First-principles data

1. freestanding (101)-oriented HfO<sub>2</sub> thin film 6 cation layers thick, cut from the ferroelectric orthorhombic Pca2_1 phase, polar axis [001], no adsorbates: r²SCAN+rVV10 (remark: not checked against measurements; it may have no barrier to the lower form; only metastable) cation sublattice layer spacing L1–L2 (L1 at the positive face of the polarization P) 1.807 angstrom, cation sublattice layer spacing L2–L3 (L1 at the positive face of the polarization P) 1.742 angstrom, cation sublattice layer spacing L3–L4 (L1 at the positive face of the polarization P) 1.749 angstrom, cation sublattice layer spacing L4–L5 (L1 at the positive face of the polarization P) 1.975 angstrom, cation sublattice layer spacing L5–L6 (L1 at the positive face of the polarization P) 1.593 angstrom
2. Si<sub>4</sub>O<sub>5</sub>N<sub>2</sub> glass, reaction Si-O + HF → Si-F + H-O of one molecule with one Si-O bond, one bond chosen for a low TS, 1.64 Å long, coordination 3 O + 1 N at the attacked Si and 2 Si at the leaving O, angle at that O 94°: r²SCAN+rVV10 (remark: this method missed its lab check on reaction energies; a learned potential made the glass) overall reaction energy from the free gas molecule and guest-free glass to the product (negative if downhill) -1.26 eV
3. Sb_Se point defect in suspended monolayer 1T-PtSe<sub>2</sub>: DFT-HSE06 (remark: a hybrid suits the metal reservoir poorly; a lower bound, as the guest's own compounds aren't counted; not checked against measurements) zero-charge defect formation energy, platinum-rich growth conditions, solid Sb as reference phase 0.42 eV, zero-charge defect formation energy, selenium-rich growth conditions, solid Sb as reference phase 1.19 eV
4. ZrF<sub>4</sub> (β polymorph), (100) surface, reaction Zr(HCOO)3* + F* → Zr vacancy + ZrF(HCOO)3(g) at a top Zr atom (originally bonded to 6 F), surface area of 1.54 nm² per cell: r²SCAN+rVV10 (remark: not checked against measurements) ΔE<sub>des</sub> of the etch product 4.98 eV
5. Si in Fd-3m, cubic, recoiling Si atom, PKA coordinated by 4 Si, 144-atom supercell, 0 K, recoil direction [0.33 0.32 1], 30° from the direction to a bonded neighbor, impact parameter 1.2 Å with the Si atom 2.0 Å ahead, single trajectory, PKA energy 24.8 eV: r²SCAN molecular dynamics recoil atom kinetic energy after 3.47 fs 23.14 eV, recoil atom kinetic energy after 5.28 fs 20.79 eV, recoil atom kinetic energy after 7.2 fs 17.41 eV, recoil atom kinetic energy after 11.67 fs 11.82 eV, recoil atom kinetic energy after 16.75 fs 11.07 eV, recoil atom kinetic energy after 24.58 fs 10.47 eV
6. an isolated pair of neutral Ge and Tc atoms, lowest electronic state found, relative to the separate atoms: scalar-relativistic PBE0 (remark: not checked against measurements) V(r = 1.3 Å) 38.82 eV, V(r = 1.4 Å) 23.73 eV, V(r = 1.5 Å) 13.85 eV, V(r = 1.6 Å) 7.169 eV, V(r = 1.8 Å) 0.179 eV, V(r = 2 Å) -2.442 eV
7. TaSi2 in P6222, Au migration by the vacancy mechanism, on Si's site, paired with a vacancy of Si: optB86b-vdW on r²SCAN geometries (remark: the same calculation in r2SCAN missed its lab check) activation energy of diffusion at a fixed vacancy concentration 0.81 eV
8. N dopant at the O site of amorphous In-Ga-O with cation ratio In:Ga = 1:5, site: O, original bonds: O–Ga 1.85 Å, O–Ga 1.86 Å, O–In 2.18 Å: HISS (remark: a learned potential made the glass; not checked against measurements, and a related check on crystals missed; one site in one model) reaction energy ΔE for V_O (charge 0) + ½N<sub>2</sub> → filled site (charge -1) with E<sub>F</sub> at the conduction band minimum (negative if favourable) -0.04 eV, reaction energy ΔE for V_O (charge +2) + ½N<sub>2</sub> → filled site (charge -1) with E<sub>F</sub> at the conduction band minimum (negative if favourable) -2.65 eV
9. monoclinic (P21/c) Hf0.5Zr0.5O2 with Gd on 6.25% of the cation sites and compensating vacancies on 1.56% of the O sites, clamped to the polar phase's (001) plane at +1% biaxial strain, in its own lowest orientation, one quasi-random Hf15Zr15Gd2O63 cell: r²SCAN+rVV10 Bader charge of Gd (average) 2.20 e, Bader charge of Hf (average) 2.72 e, Bader charge of Zr (average) 2.68 e, Bader charge of O (average) -1.35 e
10. amorphous HfO<sub>2</sub> capped with amorphous La<sub>2</sub>O<sub>3</sub>, O atom (bonded to 3 Hf at 1.96 to 2.11 Å; 5.3 Å into the amorphous HfO2 from the interface) in a stack: DFT-HSE06 (remark: one small model of the interface) ground-state IAO charge of O -0.73 e
11. amorphous In-Ga-Zn oxide (In:Ga:Zn = 2:2:1), O atom (bonded to 1 In, 1 Ga and 1 Zn; 3.18 Å from the defect) at interstitial H (charge +1; as a hydroxyl; nearest metals Ga at 2.5 Å, Zn at 2.6 Å, In at 2.8 Å, In at 2.8 Å and In at 3.0 Å): HSE06 on r²SCAN geometries (remark: such values missed their lab check; a learned potential made the glass) nuclear quadrupole coupling constant C_Q of ¹⁷O 4.71 MHz
12. *Al(CH<sub>3</sub>)Cl<sub>2</sub> → *Al(CH<sub>3</sub>)Cl + *Cl on Al<sub>3</sub>Ti(110) (Al-terminated): optB88-vdW//rev-vdW-DF2 (remark: the same calculation in rev-vdW-DF2 missed its lab check) energy barrier for the surface reaction from the adsorbed initial state 0.23 eV, transition-state energy relative to the gas-phase reactant -1.52 eV
13. the gas-phase dissociation HfOF → HfF + O: PBE0-D3(BJ)//ωB97X-D3(BJ) (remark: not checked against measurements) ΔE<sub>diss</sub>(0 K) 7.29 eV
14. bare alpha-Al<sub>2</sub>O<sub>3</sub> (0001), C atom (bonded to H and 2 C) of intact adsorbed pyrrole, θ = 0.73 nm⁻²: HSE06 ΔSCF on r²SCAN+rVV10 geometries C 1s core-electron binding energy (CEBE) from the adsorbate-free substrate's vacuum level on a scale anchored to one measured line 290.03 eV
15. uncovered GaN(10-10) surface, reaction Hf(NMe2)4 → Hf(NMe2)3* + NMe2* (dissociative adsorption), A = 0.99 nm² per surface cell: ωB97M-V//r²SCAN+rVV10 (remark: not checked against measurements; other bonds change too) reaction energy from separated reactants to product -4.65 eV
16. α-PbO2-type TiO2 with 2 W for Ti and 1 Ti vacancy in 8 formula units, lowest in energy of the arrangements tried, cell shape and volume relaxed: r²SCAN+rVV10 (remark: this method missed its lab check; these methods wrongly put other TiO2 phases below rutile; the α-PbO2-type cell's phonons weren't tested) ΔE vs. rutile 31.2 meV per formula unit
17. AlH<sub>2</sub>I on the mixed aluminum/cobalt-terminated CoAl (110) surface: detailed balance with unit sticking on r²SCAN+rVV10//rev-vdW-DF2 (remark: the same calculation in rev-vdW-DF2 missed its lab check on binding energies; some starts fell apart, so it may be short-lived; the slab's lower magnetic state isn't used) log10(k<sub>des</sub>/s⁻¹) at 200 °C -27.1, log10(k<sub>des</sub>/s⁻¹) at 300 °C -19.6, log10(k<sub>des</sub>/s⁻¹) at 400 °C -14.3
18. Ir in Fm-3m, cubic, lattice vacancy (Va<sub>Ir</sub>): DFT-PBEsol (remark: the same calculation in r2SCAN missed its lab check on diffusion in compounds, but not in pure metals) defect formation energy 1.89 eV
19. isolated neutral Na–Al diatomic system, lowest electronic state found, relative to the separated-atom limit: scalar-relativistic ωB97M-V (remark: not checked against measurements) V(r = 0.35 Å) 963.1 eV, V(r = 0.4 Å) 690.3 eV, V(r = 0.45 Å) 514.3 eV, V(r = 0.5 Å) 397.9 eV, V(r = 0.6 Å) 261.4 eV, V(r = 0.7 Å) 157.9 eV
20. wurtzite ZnO(0001) surface, pre-fluorinated with 5.6 bridging F per nm², onto which 1.8 HF per nm² have been adsorbed, surface area of 1.08 nm² per cell: HSE06//r²SCAN+rVV10 (remark: a rebuilt layer, which a real surface needn't reach; the polar slab has an unscreened field) surface-modification-induced change in vacuum level relative to the electrostatic potential at the slab center -0.41 eV
21. interstitial H<sub>2</sub> in a-InGaZnO with In:Ga:Zn = 2:3:1, mean over sites next to voids: DFT-HSE06 (remark: a learned potential made the glass; not checked against measurements) lowest single-hop barrier for H<sub>2</sub> dissociation into a metal-bound H and a hydroxyl in charge state 0 0.62 eV, barrier height of the easiest single hop of H<sub>2</sub> to a new site, charge state 0 1.01 eV
22. amorphous InGaZnO4 of low density (5.24 g/cm³), O atom (neighbours Ga at 1.83 Å (which has 4 O), Zn at 1.90 Å (3 O), In at 2.08 Å (6 O); 2.93 Å from the defect) at an O vacancy (charge 0; the missing O was bonded to 2 Ga and 2 Zn; nearest metals Ga at 1.5 Å, Ga at 1.6 Å, Zn at 2.5 Å, Zn at 3.3 Å and Zn at 3.6 Å): LAK ΔSCF on r²SCAN geometries (remark: not checked against measurements; a learned potential made the glass) O 1s core-level binding energy shift relative to the O average in the defect-free film -0.60 eV
23. fluorinated monoclinic ZrO<sub>2</sub>(-111) (restructured, F-bearing) after a surface uptake of 1.5 HF nm⁻², surface area of 1.33 nm² per cell: r²SCAN+rVV10 mean net atomic charge (Bader) before modification, surface Zr that gains 1 added F neighbors 2.79 e, average Bader charge on surface Zr atoms with 1 added F, after surface modification 2.81 e, average length of intact back bonds to F and O before modification, for surface Zr that bonds to 1 added F 2.149 angstrom, avg. length of intact Zr–F/Zr–O back bonds, after modification, surface Zr with 1 added F 2.185 angstrom
24. ferroelectric LiO<sub>3</sub>Ta, substitutional sodium impurity at the tantalum site (Na<sub>Ta</sub>): DD-RSH-CAM (remark: this charge state isn't settled) distance between Na and its nearest neighbor O in the +4 charge state 2.15 angstrom, sodium displacement from the lattice site in the +4 charge state 0.74 angstrom, distance between Na and its nearest neighbor O in the +3 charge state 2.09 angstrom, sodium displacement from the lattice site in the +3 charge state 0.76 angstrom, distance between Na and its nearest neighbor O in the -1 charge state 2.08 angstrom, sodium displacement from the lattice site in the -1 charge state 0.41 angstrom